Q: What does r2SCAN+rVV10 give for HfO2 + 12.5 at.% Lu + 12.5 at.% Ta (cation basis), orthorhombic Pbca, antipolar (0 GPa, Hf24Lu4Ta4O64 quasirandom supercell, single configuration)?
A: The ECN of Lu is 6.8, the mean interatomic distance from Lu to its bonded neighbors is 2.222 angstrom, the ECN of Hf is 6.8, the mean interatomic distance from Hf to its bonded neighbors is 2.134 angstrom, the ECN of Ta is 6.7 and the mean interatomic distance from Ta to its bonded neighbors is 2.047 angstrom.

Task: estimate the r2SCAN+rVV10 result for P42/nmc tetragonal HfO2, Lu on 6.25% of cation sites, compensating O vacancies on 1.56% of O sites (0 GPa, Hf30Lu2O63 quasirandom supercell, single configuration).
Answer: ECN of Lu 7.6, mean interatomic distance from Lu to its bonded neighbors 2.281 angstrom, ECN of Hf 6.7, mean interatomic distance from Hf to its bonded neighbors 2.142 angstrom, ECN of O 3.4 and mean interatomic distance from O to its bonded neighbors 2.149 angstrom